First-principles data

gas-phase ion-pair formation e⁻ + triaz → (CH3)2CHNN⁻ (as loosely held pieces) + NiPr⁺ (rearranged) + e⁻, parent molecule: the neutral radical of the 1,3-diisopropyltriazenido ligand; B2GP-PLYP-D3(BJ)//ωB97X-D3(BJ) (remark: not checked against measurements); 0 K thermochemical threshold energy: 7.23 eV
bare 4H-SiC(11-20); r2SCAN on r2SCAN+rVV10 geometries; high-frequency dielectric constant along the surface normal at the centre of a thin slab: 7.4
O on N's site in a stack of amorphous HfO2 between TiN(001) electrodes with 5.2 more O per nm², in the electrode's outer plane at interface 1, at a site bonded to 1 Hf + 5 Ti, 8.6×10¹³ per cm²; r2SCAN meta-GGA (remark: one site in one model; only its sign was checked against measurements); change in electron barrier height, ΔΦ_B,n (positive = higher EWF): -0.09 eV
gaseous Pt(MeCp)Me2, name: dimethyl(methylcyclopentadienyl)platinum; ωB97X-D3(BJ); stockholder (Hirshfeld) charge on Pt: 0.38 e; sum of Hirshfeld atomic charges over the MeCp ligand: -0.03 e; Hirshfeld fragment charge per coordinated methyl group: -0.18 e; Hirshfeld spin on Pt: 0.56; Hirshfeld spin population on the MeCp ligand: 0.40; unpaired spin population on each methyl ligand from Hirshfeld analysis: 0.02
amorphous mixed oxide of indium, gallium and zinc in the atomic proportions 2:1:2, O atom (bonded to 2 Ga and 2 Zn; 3.65 Å from the defect) at interstitial H (charge +1; as a hydroxyl; nearest metals Ga at 2.3 Å, Zn at 2.5 Å, In at 2.5 Å, Ga at 2.6 Å and Zn at 2.9 Å); LAK on r2SCAN geometries (remark: such values missed their lab check; a learned potential made the glass); NQCC C_Q for ¹⁷O: 3.80 MHz
amorphous InGaZnO4 with a low mass density of 5.24 g cm⁻³, O atom (of a hydroxyl; neighbours Zn at 2.20 Å (which has 4 O), In at 2.21 Å (5 O), In at 2.26 Å (5 O); H at 0.975 Å; 0.97 Å from the defect) at interstitial H (charge +1; as a hydroxyl; nearest metals Zn at 2.6 Å, In at 2.6 Å, In at 2.7 Å, Zn at 2.9 Å and Zn at 3.1 Å), 1 eV broadening, energies calibrated against the measured ZnO peak; r2SCAN with half a core hole (remark: not checked against measurements; a learned potential made the glass); O K-edge absorption cross section at the 1st of 3 peaks: 0.86 Mb; peak absorption cross section at the oxygen K edge (2nd peak out of 3): 1.19 Mb; O K-edge XANES intensity at the top of peak 3 of 3 (as a cross section): 1.38 Mb
C15 LaRh2 (Fd-3m, #227), DFT-r2SCAN optimised crystal structure; PBEsol + Boltzmann transport with a constant mean free path (remark: not checked against measurements); Δρ_⊥/ρ_0 (orbital, averaged over three axes, Bλ = 100 T·nm): 1.9 %; Δρ_⊥/ρ_0 (orbital, averaged over three axes, Bλ = 1000 T·nm): 52 %; orbital magnetoresistance with field parallel to current (average of three axes, B times mean free path = 100 T nm): 0.58 %; orbital magnetoresistance with field parallel to current (average of three axes, B times mean free path = 1000 T nm): 9.3 %
reaction Zr(N(CH3)2)4* + H* → Zr(N(CH3)2)3* + HN(CH3)2* on Si-terminated ZrSi2(021) (axes c < a < b); r2SCAN+rVV10//rev-vdW-DF2 (remark: the same calculation in rev-vdW-DF2 missed its lab check; the saddle is only one stage's, and another may be higher; a much lower path may exist; DFT didn't follow the whole path); activation energy E_a (reference: reactants adsorbed separately): 1.58 eV
fluorinated (0001)-oriented alpha-phase Al2O3, fluorine areal density 15.3×10¹⁴ cm⁻², ligand transfer F* + BCl3 → Cl* + BFCl2, which hands Cl to a top Al atom (originally bonded to 3 O and 3 F), 1.37 nm^2 surface supercell; transition-state theory on HSE06-D3(BJ)//r2SCAN+rVV10 (remark: r2SCAN+rVV10 missed its lab check on barriers; a surface atom is also pulled from its site); log10(rate/s⁻¹) per free site, from the gas at 1 Torr and 150 °C: -27.2; log10(rate/s⁻¹) per free site, from the gas at 1 Torr and 250 °C: -21.6; log10(rate/s⁻¹) per free site, from the gas at 1 Torr and 350 °C: -17.8; log10 of the kinetic constant in s⁻¹ for the adsorbed molecule passing over the barrier at 150 °C: -20.6; log10 of the kinetic constant in s⁻¹ for the adsorbed molecule passing over the barrier at 250 °C: -14.3; log10 of the kinetic constant in s⁻¹ for the adsorbed molecule passing over the barrier at 350 °C: -10.1
(10-10) face of AlN with one F adsorbed on each topmost Al site and one H on each topmost N site, etch step *AlF + *NH + HF(g) + H2O(g) → *AlF-F + *NH-H + H2O(g) (HF splitting its H-F bond over AlF and NH, with H2O as the proton's relay), supercell cross-section 0.93 nm²; HSE06-D3(BJ)//r2SCAN+rVV10; calculated E_gap (thin slab, incl. surface states, before reaction): 6.05 eV; energy of the highest occupied state of the initial slab, referenced to vacuum: -9.18 eV; E_LUMO − E_vac of the slab before reaction: -3.14 eV; calculated electronic gap of the thin product slab (surface states included, no gas-phase products present): 6.04 eV; vacuum-referenced energy of the slab's highest occupied state after reaction and desorption of any volatile product: -9.42 eV; lowest unoccupied orbital energy ε_LUMO of the slab relative to E_vac (post-step, any volatile product removed): -3.38 eV
amorphous mixed oxide of indium, gallium and zinc in the atomic proportions 3:1:1, In atom (bonded to 6 O at 2.13 to 2.61 Å), defect-free quenched configuration #4; LAK on r2SCAN geometries (remark: such values missed their lab check, which had only other elements; a learned potential made the glass); nuclear quadrupole interaction constant C_Q(¹¹⁵In): 227 MHz
BPSG (Si28B6P4O75 model, Si:B:P = 14:3:2), reaction P-O + NH3 → P-NH2 + H-O of one molecule with one P-O bond, at a representative 1.58 Å P–O bond, with the attacked P coordinated by 4 O, and the leaving O by 1 B and 1 P at 140° to that bond; rev-vdW-DF2 on r2SCAN+rVV10 geometries (remark: barely checked against measurements; the glass is a bond-switching model; other bonds change too; probably about 0.2 eV too low, to judge by coupled cluster on molecules); TS energy (relative to the isolated molecule and bare glass): 1.57 eV
a free-standing (001) film of 6 cation layers cut from tetragonal (P42/nmc) HfO2, indexed on a 3.6 × 3.6 × 5.2 Å cell, at +1.5% biaxial strain, bare; r2SCAN+rVV10 (remark: the same calculation in HSE06 missed its lab check; it may have no barrier to the lower form; only metastable; the k-mesh can miss a band edge); mean bulk-based ionization potential (IP) of the top and bottom surfaces: 8.02 eV
ScNiB4 (Pbam, #55), DFT-r2SCAN optimised structure, c_0 < a_0 < b_0; r2SCAN + Boltzmann transport with a constant mean free path (remark: not checked against measurements); Δρ_⊥/ρ_0 (orbital, averaged over three axes, Bλ = 100 T·nm): 2.6 %; Δρ_⊥/ρ_0 (orbital, averaged over three axes, Bλ = 1000 T·nm): 63 %; orbital magnetoresistance with field parallel to current (average of three axes, B times mean free path = 100 T nm): 1.5 %; orbital magnetoresistance with field parallel to current (average of three axes, B times mean free path = 1000 T nm): 25 %
bare TiN(100) + 2.8 O/nm², recoil ejection of TiO from the surface, 7.482 eV center-of-mass recoil of TiO along the outward normal, with its Ti atom 1.65 Å below the highest atom and 5 Ti-N bonds to the substrate, cell area 0.71 nm², T = 0 K, one trajectory; r2SCAN molecular dynamics; largest substrate-atom displacement u_max at the instant the emitted TiO gets clear: 0.24 Å
RuAl (Pm-3m, #221), step running along the [1-11] direction on the (110) facet, average over 10-fold coordinated Ru atoms (neighbors within 3.09 Å) on the stepped (6 5 -1) surface with 13.4 Å wide terraces and unreconstructed single-layer steps; DFT (PBEsol); outward relaxation perpendicular to the vicinal surface relative to the bulk-terminated position: -0.03 Å; average bond length change relative to bulk: -0.5 %; occupied d-band center relative to the Fermi level: -1.85 eV